Simulation summary

CaAuSi (No. 51); r2SCAN meta-GGA; volume 22.1 Å³ per atom